Computed values

At the ωB97M-V/SMD//B3LYP-D4 level, the second intermediate in the aqueous cleavage of the Si-Si bond of SiH(OSiH3)2-SiH3 (a cluster model of silicon's native oxide) by OH⁻ with N(CH3)4⁺ (3 further explicit waters, etchant at 1 mol/L, its parts already together, associative path; at this point: with the bond broken and a new group on the center) shows a net atomic charge of the silicon centre from intrinsic atomic orbitals of 1.68 e and an IAO-derived partial atomic charge on the Si being displaced of -0.29 e.
At the ωB97M-V/SMD//B3LYP-D4 level, the third transition state in the aqueous cleavage of the Si-Si bond of SiH2(NH2)-SiH3 (a cluster model of silicon-rich nitride) by water (3 further explicit waters, in pure water, associative path; at this point: H transfer) shows a net atomic charge of the silicon centre from intrinsic atomic orbitals of 1.31 e and an IAO-derived partial atomic charge on the Si being displaced of -0.06 e.